Calculated properties

| compound | symmetry | theory | enthalpy of mixing ΔH_mix from the P3m1 end members GeGaSbSe and GeGaSbS [meV atom⁻¹] |
|---|---|---|---|
| Ge3Ga3Sb3SeS2 | P31m | vdW-DF3-opt2 | -1.208 |